hydroxylated α-cristobalite SiO2(101) (single silanols, 4.9 OH/nm²), band of the symmetric C-H stretch of CH3 bonded to Mo (one mode per cell) at the reacting site after the step O-MoCl4* + AlMe3 → O-MoMeCl3* + AlMe2Cl (earlier: MoCl5 binds at O-H and loses Cl as HCl), 1.6 nm² surface cell by DFT-PBEsol (remark: not checked against measurements; the product may have lower forms) -> I_IR per cell (E ⊥ surface) 2.9 km/mol